Calculated properties

compound	symmetry	case	theory	result
Au3Ga2Ba	P-3m1	-	PET-OMAD-S (machine-learned potential)	G_H 20.98 GPa; Young's modulus (Voigt–Reuss–Hill average) 57.18 GPa; frequency of the highest optical mode at Γ in the computed cell 171.5 1/cm; Poisson's ratio (Voigt–Reuss–Hill average) 0.363; longitudinal sound speed in the polycrystalline material 2.966 km s⁻¹; S-wave velocity of the polycrystalline material 1.377 km s⁻¹
α-PtO2	P-3m1	2D sheet, layer number N = 1	PBEsol	conduction band minimum below the vacuum level 5.51 eV